When the decomposition of surface-bound CH4 to surface-bound CH3 and hydrogen adatom on Co(0001) is calculated with optB88-vdW//rev-vdW-DF2 (remark: the same calculation in rev-vdW-DF2 missed its lab check), the activation barrier from the adsorbed reactant is 0.98 eV and the energy of the transition state relative to the gas-phase reactant is 0.81 eV. When Ba (space group Cmcm) (r2SCAN structure, axes a < c < b) is calculated with r2SCAN + Boltzmann transport with a constant mean free path (remark: this method missed its lab check; the structure isn't fully relaxed; the lattice has imaginary phonons at 295 K in one or more functionals), the apparent carrier density from the size of the mean Hall coefficient at 295 K is 0.542 ×10²² cm⁻³ and the Hall mobility at 295 K per nm of mean free path is 3.54 cm²/(V s). We ran r2SCAN on an O atom (bonded to 1 In, 1 Ga and 2 Zn; 3.74 Å from the defect) at interstitial H (charge -1; as a hydroxyl; nearest metals Ga at 2.4 Å, In at 2.4 Å, Zn at 2.5 Å, Zn at 2.7 Å and In at 3.1 Å) in amorphous In-Ga-Zn oxide (In:Ga:Zn = 2:2:1) (remark: not checked against measurements; a learned potential made the glass; metals trap two of the electrons, and in HSE06 such forms are almost never as stable as charge +1; includes a lasting rearrangement of the glass; without the cell's charged background, about 0.2 eV higher per unit of positive charge; with the core hole its sign may differ) and found that its initial-state O 1s binding-energy shift (relative to its element's mean in the defect-free film) is 0.98 eV and its initial-state O 1s binding-energy shift (relative to the same atom without the defect) is 0.08 eV. We ran RPBE//rev-vdW-DF2 on scission of a ring bond in cyclo[C(CH2CH3)(O)CCCHCH]*, yielding CH3CH2C(C)(O)CHCHC*, on Rh(211) and found that its activation barrier from the adsorbed reactant is 0.60 eV. When interstitial F at the coincidence interface of B20 CoSi(001) with Ta-terminated WC-type TaN(0001) (one solute atom per 1.54 nm², matched at 8:21 surface cells, rotated by 0°, TaN strained by -0.5% and -1.5%) is calculated with r2SCAN (remark: this method missed its lab check; an idealized interface, with no sites tried inside the TaN; may not be fully relaxed; the host has moments that may be an artifact; the interface was relaxed in a higher electronic state; the conductor would break within itself first), the Rice-Wang change in the work of separation per solute atom (negative if embrittling) (solute on the TaN fracture surface) is -3.51 eV and the change in the work of separation per area (solute on the TaN fracture surface) is -0.37 J/m². We ran RPBE//r2SCAN+rVV10 on the reaction Si(nPr)(OMe)3 → Si(nPr)(OMe)2* + OMe* (Si(nPr)(OMe)3 = trimethoxy(propyl)silane) on bare Ru(0001) (1.01 nm² cell) (remark: r2SCAN+rVV10 missed its lab check on barriers) and found that its activation barrier (from the adsorbed state) is 0.59 eV and its transition-state energy (relative to the separated reactants) is 1.20 eV. When Ni on Mo's site in free-standing monolayer 2H-MoTe2 is calculated with HSE06 (remark: such values missed their lab check), the transition level above valence band (+2/+1) is -0.42 eV, the transition level below conduction band (+2/+1) is 1.98 eV, the transition level relative to the vacuum level (+2/+1) is -5.63 eV, the transition level above valence band (+1/0) is 0.33 eV, the transition level below conduction band (+1/0) is 1.24 eV and the transition level relative to the vacuum level (+1/0) is -4.89 eV. When a short-circuited TiN(111)/Al0.67Sc0.33N(0001)/TiN(111) capacitor with a wurtzite film and Ti-terminated electrodes (8 cation planes thick, ordered alloy with zigzag chains of the rarer cation, rock-salt TiN strained to fit the film, abrupt single-domain model, with 1 N added for each outermost cation at its top interface) is calculated with r2SCAN+rVV10 (remark: not checked against measurements; the electrode is strained by up to 5.6%; an electrode reconstructed; such voltages were far off in lab checks, mostly with the wrong sign), the built-in voltage (top electron barrier minus bottom, at zero displacement field) is 0.88 V. When CH2CO(ads) → CH2(ads) + CO(ads) on CoSi2(111) with Si termination is calculated with RPBE//rev-vdW-DF2, the activation barrier from the adsorbed reactant is 1.02 eV and the energy of the transition state relative to the gas-phase reactant is 0.10 eV. We ran rev-vdW-DF2//r2SCAN+rVV10 on the reaction O-H* + Ru(tmm)(CO)3 → O-Ru(CO)3(tmm·H)* (Ru(tmm)(CO)3 = tricarbonyl(trimethylenemethane)ruthenium) at a full inhibitor layer of butylphosphonic acid (bound by BuPO3H2 + OH* → PC4H10O3* + H2O; 5.4 per nm²) on amorphous Al2O3 with 7.2 OH per 100 Å² of surface (1.11 nm² cell) (remark: not checked against measurements; a structure isn't fully relaxed; from a constrained structure, not a true saddle; one patch of a glass that a learned potential made; the reference layer relaxed to a lower form; the slab has a lower form) and found that its transition-state energy (relative to the separated reactants) is 13.43 eV, its activation barrier (from the adsorbed state) is 13.93 eV and its shift of the transition-state energy by the inhibitor (inhibited less uninhibited surface, each at its best site) is 12.73 eV. We ran RPBE//r2SCAN+rVV10 on the etch step (*O)2Si(CH3)2 + HF(g) + NH3(g) → (*O)2SiF(CH3) + CH4(g) + NH3(g) (HF replacing CH3, with NH3 as the proton's relay) on a-SiO2 with 4.1 Si-CH3 groups/nm² (at the Si that starts bonded to O at 1.64, O at 1.65, C at 1.84 and C at 1.85 Å, whose 1.84 Å bond breaks, 1.45 nm² cell) (remark: not checked against measurements; may include the release of crowding strain; one patch of a glass that a learned potential made; one site of one small amorphous model) and found that its reaction energy (from the separated reactants to the separated products) is -2.36 eV and its reaction energy (from the separated reactants to the adsorbed products, before desorption) is -2.24 eV. When the process e⁻ + SnH(SiH3) → SnH⁻ + SiH3 (DEA, gas phase) is calculated with ωB97M-V//ωB97X-D3(BJ) (remark: not checked against measurements), the thermochemical threshold energy at 0 K is 1.11 eV. When perovskite SrTiO3 with 1 Sc for Ti and 1 Ta for Ti in 4 formula units (lowest arrangement found, stress-free, space group P1, pseudocubic axes a ≤ b ≤ c, single domain at 0 K and fixed strain) is calculated with r2SCAN+rVV10 with PBEsol's Born charges and ε∞ (remark: this method missed its lab check; functionals disagree over twofold along one direction; functionals disagree on how polar it is; the cell is polar, so this may be a frozen ferroelectric's response; its symmetry isn't settled; omits the quantum motion that keeps real SrTiO3 non-polar), the mean static permittivity is 88.3, the static permittivity along a is 97.4, the static permittivity along b is 97.5 and the static permittivity along c is 70.1. We ran HSE06 on Ta on Be's site in wurtzite BeO (space group P63mc) (with the pure elements as reservoirs) (remark: not converged with the cell's size; a hybrid suits this metal reservoir poorly; not checked against measurements) and found that its formation energy with Fermi level at valence band top (charge -3) is 33.15 eV. We ran LAK on r2SCAN geometries on an O atom (bonded to 3 Ga; 3.32 Å from the defect) at an O vacancy (charge 0; the missing O was bonded to 1 In, 1 Ga and 2 Zn; nearest metals In at 1.7 Å, Zn at 1.9 Å, Zn at 2.1 Å, Ga at 2.6 Å and In at 3.3 Å) in a-InGaZnO4 (remark: such values missed their lab check; a learned potential made the glass) and found that its quadrupole coupling C_Q of ¹⁷O is 4.61 MHz. We ran r2SCAN-D4//ωB97X-D3(BJ) on the gas-phase dissociative ionization e⁻ + InH2(NH2) → InH(NH2)⁺ + H + 2 e⁻ (remark: not checked against measurements; a structure keeps a stray imaginary mode) and found that its thermochemical threshold energy at 0 K is 9.67 eV.